1. indium gallium oxide (amorphous, 1 In per 2 Ga), O atom (bonded to 2 In and 1 Ga at 1.79 to 2.15 Å), quenched structure 8, no defects: r2SCAN with semicore states (remark: such values missed their lab check; a learned potential made the glass) ¹⁷O NMR quadrupolar coupling parameter C_Q 4.80 MHz
2. protolytic elimination of CH3OH from Si(OCH3)4 + PH3 to form CH3OSi(OCH3)(PH2)OCH3 in the gas phase: CCSD(T)//ωB97X-D3(BJ) ΔH of reaction at 298 K 107.9 kJ mol⁻¹
3. La2Si2O7 (amorphous), reaction La-O + H2 → La-H + H-O of one molecule with one La-O bond, one typical reaction site, bond length 2.53 Å, first shell of the attacked La: 8 O, of the leaving O: 4 La at 93°, 103° and 111° to the bond: r2SCAN on r2SCAN+rVV10 geometries (remark: not checked against measurements; a learned potential made the glass; other bonds change too; the search is unsure in glasses with a metal; counted from a lower form of the glass) relative energy ΔE of the reactant complex (free gas + empty glass = 0) 0.62 eV
4. the gas-phase ligand exchange PtH2(MeCp)(CH3) + BH3 → PtH3(MeCp) + BH2CH3: PW6B95-D3(BJ)//ωB97X-D3(BJ) (remark: not checked against measurements) ΔH of reaction at 298 K -78.6 kJ mol⁻¹
5. theta-aluminium oxide, F_O–F_O, charge +1, spin 1/2, on the O site with 3 Al at a mean 1.83 Å and the O site with 3 Al at a mean 1.79 Å, about C1 symmetry, nucleus: O with 3 Al at 1.75 to 1.86 Å, 3.39 Å from the atom with the most spin: DFT-HSE06 (remark: this charge is never the stable one) ¹⁷O A-tensor eigenvalue of smallest magnitude -60.9 MHz, ¹⁷O principal hyperfine coupling constant (middle by magnitude) -61.3 MHz, largest-magnitude principal value of the ¹⁷O hyperfine tensor -81.2 MHz, core correction A1c to the ¹⁷O Fermi-contact hyperfine coupling 4.09 MHz
6. reaction Ni(acac)2* + H* → Ni(acac)* + Hacac* on Ni/Si-terminated NiSi(111) precovered with 2.6 H per nm², 1.54 nm² cell, Hacac: acetylacetone (enol), acac: acetylacetonate: rev-vdW-DF2 (remark: this method missed its lab check on clean surfaces' barriers; the layer rearranges into a higher form than its reference, and a lower one may exist; the barrier may be far too high, as the path may not begin at the reactant's lowest pose; only an estimate, as no saddle converged) activation barrier with respect to the separately adsorbed reactants 1.59 eV
7. gaseous MnI(CO)3, name: tricarbonyliodomanganese: G0W0@ωB97X-D3(BJ)//ωB97X-D3(BJ) (remark: not checked against measurements; a ground state's spin is unsure) binding energy of the occupied level numbered 1 from the HOMO, degenerate sets counted once 9.2 eV, binding energy of the occupied level numbered 2 from the HOMO, degenerate sets counted once 9.3 eV, binding energy of the occupied level numbered 3 from the HOMO, degenerate sets counted once 9.8 eV, binding energy of the occupied level numbered 4 from the HOMO, degenerate sets counted once 10.9 eV, binding energy of the occupied level numbered 5 from the HOMO, degenerate sets counted once 15.2 eV, binding energy of the occupied level numbered 6 from the HOMO, degenerate sets counted once 16.4 eV
8. the reaction AlH(CH3)2Cl* → AlH(CH3)Cl* + CH3* on Al/Ru-terminated RuAl(110): harmonic transition-state theory on optB88-vdW//rev-vdW-DF2 (remark: the same calculation in rev-vdW-DF2 missed its lab check on barriers; only an estimate, as no saddle converged; further bonds break past the saddle) 200 °C forward rate constant, log10(k/s⁻¹) 12.0, 300 °C forward rate constant, log10(k/s⁻¹) 12.1, 400 °C forward rate constant, log10(k/s⁻¹) 12.2, log10 of the reverse rate coefficient in s⁻¹ per surface site at 300 °C, for unit coverages of the reacting species 5.5
9. argutite (germanium oxide), Ni_Ge, charge -2, spin 1, about D2h symmetry, nucleus: O with 2 Ge at 1.80 Å and 1 Ni at 2.00 Å, 2.0 Å from the atom with the most spin, mean of 2 alike: r2SCAN on HSE06 geometries ¹⁷O NQCC 7.27 MHz, site spin magnetisation (Voronoi-cell integration) 0.036 electrons
10. the reaction Mo((CH3)3CN)2(N(CH3)2)2* → Mo((CH3)3CN)2(N(CH3)2)* + N(CH3)2* on Mo(321) precovered with 16.2 B per nm², 1.67 nm² cell: harmonic transition-state theory on rev-vdW-DF2 (remark: this method missed its lab check on clean surfaces' barriers; may be too fast, as any rise to the separated fragments isn't counted) log10 γ at 300 °C, γ = reaction probability per gas-surface collision 0.0
11. amorphous phase of In-Ga-Zn-O with 3:1:1 cation stoichiometry, O atom (bonded to 2 In, 1 Ga and 1 Zn; 3.25 Å from the defect) at an O vacancy holding one H (charge +1; as H on metal; the missing O was bonded to 2 In and 2 Zn; nearest metals Zn at 1.7 Å, Zn at 1.8 Å, In at 2.5 Å, In at 2.7 Å and Zn at 3.6 Å): HSE06 on r2SCAN geometries (remark: such values missed their lab check; a learned potential made the glass) ¹⁷O NMR quadrupolar coupling parameter C_Q 2.84 MHz
12. S at the Σ3 (111)[1-10] STGB of W (bcc), at interstitial sites, 2.87 atoms nm⁻² of solute: r2SCAN + Landauer transport (remark: this method missed its lab check on pure metals' clean boundaries; the functionals differ widely on the added resistance; may not be converged) additional specific resistance due to the solute -0.14 fΩ m², specific resistance 1.33 fΩ m², mean reflection coefficient for electrons 52.9 %, area-normalized Landauer conductance 0.3977 ×10¹⁵ S/m²
13. amorphous InGaZnO4 cooled from the melt at 3 K/ps, metal with a share of the trapped electrons at an O vacancy (charge 0): HSE06 ΔSCF on r2SCAN geometries (remark: not checked against measurements; a learned potential made the glass; some sites may ionize in a larger cell; some sites include a lasting rearrangement of the glass) average In 3d binding energy shift of the 9 In atoms coordinated by 5 O, with respect to the In average in the defect-free film -0.43 eV
14. bare Re(0001), ordered monolayer of the phosphonic acid C12H27O3P (R-PO(OH)2 → RPO3H* + ½ H2, R = dodecyl), 5.08 molecules per nm², 1 per cell: rev-vdW-DF2 (remark: this kind of calculation missed its lab check; such changes were mostly too negative) work function shift ΔΦ on coating -2.74 eV
15. bare, unpassivated (-111) surface of the monoclinic polymorph of HfO2, Co atom (in C12H10Co2O6; bonded to 5 C and Co, and to O of the surface) of reacted dicobalt hexacarbonyl tert-butylacetylene (rearranged), at a coverage of 0.76/nm²: r2SCAN on r2SCAN+rVV10 geometries (remark: other products may be lower; less sure, as electrons probably drifted into a level that the hole pulls down) Bader charge on Co in the core-hole state, including the charge of the hole 0.62 e, Bader electrons gained by the adsorbate upon core-hole creation (overestimates the charge transfer) 0.24
16. reaction [Cu(H2O)6]²⁺ + C8H4O4²⁻ ⇌ [Cu(C8H4O4)(H2O)4] + 2 H2O in aqueous solution, ligand, in any protonation state: phthalate: PBE0-D3(BJ)/SMD//B3LYP-D4 with 12 explicit outer waters (remark: the same calculation in ωB97M-V/SMD missed its lab check; the method's mean absolute error on like measurements is 3.3 log units) common logarithm of the equilibrium binding constant at 25 °C 8.0